Simulation summary

LAK on r²SCAN geometries predicts that an O atom (bonded to 1 In, 1 Ga and 2 Zn; 3.38 Å from the defect) at an O vacancy holding one H (charge -1; as H on metal; the missing O was bonded to 2 Ga and 1 Zn; nearest metals Ga at 1.6 Å, Zn at 1.7 Å, Ga at 1.9 Å, Ga at 2.9 Å and Zn at 3.4 Å) in a-InGaZnO (In:Ga:Zn = 1:3:2) (remark: such values missed their lab check; a learned potential made the glass; it may ionize in a larger cell; metals trap two of the electrons, and in HSE06 such forms are almost never as stable as charge +1; the sign means little, as η is near 1) has a ¹⁷O quadrupolar coupling constant C_Q of -2.68 MHz.
HSE06 on r²SCAN geometries predicts that an O atom (bonded to 3 Ga at 1.82 to 1.92 Å) (the higher in coupling of 2 such) in amorphous oxide of In and Ga in the atomic ratio 1:5 (non-defective cell, melt-quench realization 8) (remark: such values missed their lab check; a learned potential made the glass) has a ¹⁷O quadrupolar coupling constant C_Q of 5.55 MHz.
HSE06 on r²SCAN geometries gives an O atom (bonded to 3 In and 1 Zn; 3.64 Å from the defect) at an O vacancy holding two H (charge 0; as two H on metals; the missing O was bonded to 4 In; nearest metals In at 2.1 Å, In at 2.3 Å, In at 2.4 Å, In at 2.8 Å and Zn at 3.7 Å) in amorphous oxide of In and Zn in the atomic ratio 2:1 (remark: such values missed their lab check; a learned potential made the glass) a ¹⁷O quadrupolar coupling constant C_Q of 1.38 MHz.
HSE06 on r²SCAN geometries predicts that an O atom (bonded to 2 In and 2 Zn; 3.80 Å from the defect) at interstitial H (charge -1; as a hydroxyl; nearest metals In at 2.6 Å, In at 2.6 Å, In at 2.6 Å, Ga at 2.7 Å and Zn at 2.9 Å) in a-InGaZnO (In:Ga:Zn = 5:1:6) (remark: such values missed their lab check; a learned potential made the glass; it may ionize in a larger cell; metals trap two of the electrons, and in HSE06 such forms are almost never as stable as charge +1; includes a lasting rearrangement of the glass) has a ¹⁷O quadrupolar coupling constant C_Q of 5.88 MHz.
LAK on r²SCAN geometries predicts that an O atom (bonded to 2 In and 2 Zn; 3.93 Å from the defect) at interstitial H (charge +1; as a hydroxyl; nearest metals Zn at 2.4 Å, In at 2.7 Å, In at 2.7 Å, Zn at 2.9 Å and Zn at 3.0 Å) in a-InGaZnO (In:Ga:Zn = 2:1:3) (remark: such values missed their lab check; a learned potential made the glass) has a ¹⁷O quadrupolar coupling constant C_Q of -1.76 MHz.
LAK on r²SCAN geometries predicts that an O atom (bonded to 3 Zn; 3.43 Å from the defect) at an O vacancy (charge 0; the missing O was bonded to 1 Ga and 3 Zn; nearest metals Zn at 1.5 Å, Ga at 1.7 Å, Zn at 2.2 Å, Zn at 2.2 Å and Zn at 3.3 Å) in amorphous oxide of Ga and Zn in the atomic ratio 1:2 (remark: such values missed their lab check; a learned potential made the glass) has a ¹⁷O quadrupolar coupling constant C_Q of 4.94 MHz.
LAK on r²SCAN geometries predicts that an O atom (bonded to 2 In and 1 Ga; 3.64 Å from the defect) at an O vacancy with one H 3.2 Å away (charge -1; as H on metal; the missing O was bonded to 3 In and 1 Ga; the metals nearest to the vacant site are Ga at 1.7 Å, In at 1.8 Å, In at 2.5 Å, Ga at 3.6 Å and Ga at 3.7 Å) in amorphous oxide of In and Ga in the atomic ratio 1:1 (remark: such values missed their lab check; a learned potential made the glass; metals trap two of the electrons, and in HSE06 such forms are almost never as stable as charge +1) has a ¹⁷O quadrupolar coupling constant C_Q of 4.68 MHz.
LAK on r²SCAN geometries gives an O atom (bonded to 3 Ga and 1 Zn; to 2 Ga and 1 Zn without the defect; 3.95 Å from the defect) at an O vacancy (charge +2; the missing O was bonded to 2 Ga and 1 Zn; nearest metals Ga at 2.0 Å, Ga at 2.3 Å, Zn at 2.5 Å, Ga at 3.1 Å and Ga at 3.4 Å) in amorphous oxide of Ga and Zn in the atomic ratio 2:1 (remark: such values missed their lab check; a learned potential made the glass; includes a lasting rearrangement of the glass; the sign means little, as η is near 1) a ¹⁷O quadrupolar coupling constant C_Q of -3.09 MHz.
HSE06 on r²SCAN geometries predicts that an O atom (bonded to 3 Ga; 3.81 Å from the defect) at an O vacancy (charge +2; the missing O was bonded to 3 Ga; nearest metals Ga at 1.6 Å, Ga at 2.0 Å, Ga at 2.1 Å, Ga at 3.6 Å and Ga at 3.6 Å) in amorphous Ga2O3 (remark: such values missed their lab check; a learned potential made the glass; includes a lasting rearrangement of the glass) has a ¹⁷O quadrupolar coupling constant C_Q of 6.82 MHz.
r2SCAN gives an O atom (bonded to 2 In and 1 Ga; 3.44 Å from the defect) at an O vacancy (charge 0; the missing O was bonded to 1 In and 2 Ga; nearest metals Ga at 1.5 Å, In at 1.9 Å, Ga at 2.4 Å, In at 3.2 Å and Ga at 3.6 Å) in amorphous oxide of In and Ga in the atomic ratio 1:2 (remark: such values missed their lab check; a learned potential made the glass) a ¹⁷O quadrupolar coupling constant C_Q of 5.18 MHz and an EFG asymmetry parameter η of 0.30.
HSE06 on r²SCAN geometries predicts that an O atom (bonded to 1 In, 1 Ga and 1 Zn; 3.28 Å from the defect) at interstitial H (charge -1; as a hydroxyl; nearest metals Ga at 2.3 Å, Zn at 2.6 Å, Ga at 2.6 Å, In at 2.8 Å and Zn at 2.9 Å) in a-InGaZnO (In:Ga:Zn = 1:4:1) (remark: such values missed their lab check; a learned potential made the glass; metals trap two of the electrons, and in HSE06 such forms are almost never as stable as charge +1; includes a lasting rearrangement of the glass) has a ¹⁷O quadrupolar coupling constant C_Q of 5.73 MHz.
r2SCAN predicts that an O atom (bonded to 3 In and 1 Ga; 3.97 Å from the defect) at interstitial H (charge -1; as a hydroxyl; nearest metals Ga at 2.3 Å, Zn at 2.6 Å, In at 2.7 Å, Ga at 2.7 Å and Ga at 3.0 Å) in a-InGaZnO (In:Ga:Zn = 3:2:1) (remark: such values missed their lab check; a learned potential made the glass; it may ionize in a larger cell; metals trap two of the electrons, and in HSE06 such forms are almost never as stable as charge +1) has a ¹⁷O quadrupolar coupling constant C_Q of 2.86 MHz and an EFG asymmetry parameter η of 0.68.
r2SCAN gives an O atom (bonded to 1 In and 2 Ga at 1.83 to 2.15 Å) in amorphous oxide of In and Ga in the atomic ratio 2:1 (non-defective cell, melt-quench realization 5) (remark: such values missed their lab check; a learned potential made the glass; the sign means little, as η is near 1) a ¹⁷O quadrupolar coupling constant C_Q of -4.17 MHz and an EFG asymmetry parameter η of 0.91.
LAK on r²SCAN geometries gives an O atom (bonded to 1 Ga and 3 Zn; 2.88 Å from the defect) at an O vacancy holding two H (charge 0; as two H on metals; the missing O was bonded to 1 Ga and 3 Zn; nearest metals Ga at 1.8 Å, Zn at 2.0 Å, Zn at 2.7 Å, Zn at 2.8 Å and Zn at 3.1 Å) in amorphous Ga-Zn oxide (Ga:Zn = 1:5) (remark: such values missed their lab check; a learned potential made the glass) a ¹⁷O quadrupolar coupling constant C_Q of -1.51 MHz.
r2SCAN predicts that an O atom (bonded to 3 In and 1 Zn; 3.14 Å from the defect) at interstitial H (charge +1; as a hydroxyl; nearest metals Ga at 2.3 Å, Ga at 2.6 Å, In at 2.7 Å, Zn at 3.2 Å and In at 3.2 Å) in a-InGaZnO (In:Ga:Zn = 4:1:1) (remark: such values missed their lab check; a learned potential made the glass) has a ¹⁷O quadrupolar coupling constant C_Q of -3.11 MHz and an EFG asymmetry parameter η of 0.51.
LAK on r²SCAN geometries gives an O atom (bonded to 3 In and 1 Zn; 3.20 Å from the defect) at an O vacancy (charge 0; the missing O was bonded to 1 In and 3 Zn; nearest metals Zn at 1.7 Å, Zn at 1.7 Å, Zn at 1.7 Å, In at 2.5 Å and In at 3.4 Å) in amorphous oxide of In and Zn in the atomic ratio 1:5 (remark: such values missed their lab check; a learned potential made the glass) a ¹⁷O quadrupolar coupling constant C_Q of 2.88 MHz.
r2SCAN gives an O atom (bonded to 1 In and 2 Ga; 3.45 Å from the defect) at an O vacancy holding one H (charge +1; as H on metal; the missing O was bonded to 1 In, 1 Ga and 1 Zn; nearest metals Zn at 2.0 Å, Ga at 2.0 Å, In at 2.9 Å, Ga at 3.1 Å and Ga at 3.2 Å) in a-InGaZnO (In:Ga:Zn = 1:2:1) (remark: such values missed their lab check; a learned potential made the glass) a ¹⁷O quadrupolar coupling constant C_Q of 5.11 MHz and an EFG asymmetry parameter η of 0.65.
HSE06 on r²SCAN geometries gives an O atom (bonded to 1 In and 2 Zn; 1.89 Å from the defect) at an O vacancy holding two H (charge +2; as one H on metal and a hydroxyl; the missing O was bonded to 2 In, 1 Ga and 1 Zn; nearest metals In at 2.2 Å, Zn at 2.2 Å, In at 2.3 Å, Ga at 2.3 Å and In at 3.4 Å) in amorphous In-Ga-Zn oxide (In:Ga:Zn = 5:1:3) (remark: such values missed their lab check; a learned potential made the glass) a ¹⁷O quadrupolar coupling constant C_Q of 4.62 MHz.
HSE06 on r²SCAN geometries predicts that an O atom (bonded to 4 In; 2.96 Å from the defect) at interstitial H (charge -1; as H on metal; nearest metals In at 1.9 Å, In at 2.0 Å, In at 2.8 Å, In at 3.0 Å and In at 3.3 Å) in amorphous-phase In2O3 (remark: such values missed their lab check; a learned potential made the glass; usually not the lowest form at this charge) has a ¹⁷O quadrupolar coupling constant C_Q of 3.05 MHz.
HSE06 on r²SCAN geometries gives an O atom (bonded to 1 In and 3 Zn; 2.63 Å from the defect) at an O vacancy (charge 0; the missing O was bonded to 2 In and 2 Zn; nearest metals Zn at 1.5 Å, Zn at 1.6 Å, In at 2.3 Å, In at 2.6 Å and Zn at 2.9 Å) in amorphous oxide of In and Zn in the atomic ratio 1:2 (remark: such values missed their lab check; a learned potential made the glass) a ¹⁷O quadrupolar coupling constant C_Q of 3.21 MHz.
r2SCAN gives an O atom (bonded to 2 In, 1 Ga and 1 Zn at 1.99 to 2.50 Å) in a-InGaZnO (In:Ga:Zn = 3:1:1) (non-defective cell, melt-quench realization 6) (remark: such values missed their lab check; a learned potential made the glass) a ¹⁷O quadrupolar coupling constant C_Q of -2.19 MHz and an EFG asymmetry parameter η of 0.64.
HSE06 on r²SCAN geometries gives an O atom (bonded to 3 Ga; 2.76 Å from the defect) (the higher in coupling of 2 such) at an O vacancy holding one H (charge -1; as H on metal; the missing O was bonded to 3 Ga; nearest metals Ga at 1.6 Å, Ga at 2.1 Å, Ga at 2.2 Å, Zn at 3.2 Å and Ga at 3.6 Å) in amorphous oxide of Ga and Zn in the atomic ratio 5:1 (remark: such values missed their lab check; a learned potential made the glass; metals trap two of the electrons) a ¹⁷O quadrupolar coupling constant C_Q of 6.15 MHz.
r2SCAN predicts that an O atom (bonded to 1 In and 2 Ga; 2.75 Å from the defect) at an O vacancy (charge +2; the missing O was bonded to 2 In and 2 Ga; nearest metals Ga at 2.4 Å, In at 2.5 Å, Ga at 2.6 Å, In at 2.9 Å and In at 3.6 Å) in a-InGaZnO (In:Ga:Zn = 2:3:1) (remark: such values missed their lab check; a learned potential made the glass) has a ¹⁷O quadrupolar coupling constant C_Q of 4.03 MHz and an EFG asymmetry parameter η of 0.54.
r2SCAN predicts that an O atom (bonded to 2 Ga and 1 Zn; 3.02 Å from the defect) at an O vacancy holding two H (charge 0; as two H on metals; the missing O was bonded to 2 Ga and 1 Zn; nearest metals Ga at 1.7 Å, Ga at 2.0 Å, Zn at 2.4 Å, Zn at 3.0 Å and Zn at 3.3 Å) in amorphous oxide of Ga and Zn in the atomic ratio 1:1 (remark: such values missed their lab check; a learned potential made the glass; the sign means little, as η is near 1) has a ¹⁷O quadrupolar coupling constant C_Q of -3.25 MHz and an EFG asymmetry parameter η of 0.93.